{"compound": "NbSiC2", "space_group": "P3m1", "system": "+2.4% uniaxial strain along [0001]", "method": "r²SCAN", "average strain perpendicular to the loading direction [%]": -0.510}
{"compound": "AlInO3", "space_group": "R3c", "system": "-1.5% uniaxial strain along [11-20]", "method": "DFT-LDA", "average strain perpendicular to the loading direction [%]": 0.482}
{"compound": "IrMn", "space_group": "P4/mmm", "system": "-1.5% uniaxial strain along [110]", "method": "DFT-LDA", "average strain perpendicular to the loading direction [%]": 0.488}
{"compound": "ordered Cd0.5Hg0.5Se", "space_group": "P3m1", "system": "-1.2% uniaxial strain along [1-100]", "method": "GGA-PBE", "average strain perpendicular to the loading direction [%]": 0.428}
{"compound": "ordered W0.25Mo0.75N", "space_group": "P-6m2", "system": "+2% uniaxial strain along [1-100]", "method": "DFT-LDA", "average strain perpendicular to the loading direction [%]": -0.468}
{"compound": "ScGe2SbSe5", "space_group": "P3m1", "system": "-1.5% uniaxial strain along [1-100]", "method": "rev-vdW-DF2", "average strain perpendicular to the loading direction [%]": 0.407}
{"compound": "TiMoRu2", "space_group": "P4/mmm", "system": "+2% uniaxial strain along [001]", "method": "GGA-PBE", "average strain perpendicular to the loading direction [%]": -0.702}
{"compound": "MnFeNi", "space_group": "P3m1", "system": "-0.75% uniaxial strain along [0001]", "method": "GGA-PBEsol", "average strain perpendicular to the loading direction [%]": 0.146}